Calculated properties

With DFT (r2SCAN), we obtain for a substitutional selenium impurity at the bromine site in a sheet of ordered ScOCl0.5Br0.5 (1 of 4 replaced) a net spin magnetization integrated over the cell of 1 μ_B and a maximum site-projected spin moment of 0.654 μ_B.
With DFT (PBEsol), we obtain for the (010) facet of CaMg2Ir [Cmcm] (10.2 Å slab) (remark: doubtful) a density of electronic states g(E) within roughly 0.2 eV on either side of the Fermi level of 0.492 states/eV per atom.
Calculations on the (100) facet of YCo4Sn2Ge4 [I-42m] (9.8 Å slab) with DFT (r2SCAN) yield a surface energy γ of 1.49 J m⁻².
With DFT (PBEsol), we obtain for the (10-10) facet of Ti2RuAl3 [P6_3/mmc] (8.8 Å slab) a surface energy γ of 1.68 J m⁻².